{"formula": "DyRuNi", "sg": "Imma", "case": "-2.4% equibiaxial strain in (100)", "xc": "DFT-PBEsol", "average in-plane stress (tensile positive) [GPa]": -3.961}
{"formula": "Si7Ge5", "sg": "Cm", "xc": "PET-OMAD-S (machine-learned potential)", "remark": "without LO-TO splitting", "ω_max(Γ) [cm⁻¹]": 334}